- freestanding (001)-oriented HfO2 thin film 6 cation layers thick, cut from the ferroelectric orthorhombic Pca2_1 phase, polar axis c, 1×2 cell, with 2 × (OH⁻ added on the positive face and H⁺ added on the negative face), doped with 2 Dy for Hf and 1 O vacancy per 52 Å² cell, dopants in the middle layers: r2SCAN on r2SCAN+rVV10 geometries (remark: not checked against measurements; the doped film is only metastable) solution energy (taking up bixbyite Dy2O3 and giving off monoclinic HfO2) -0.143 eV per Dy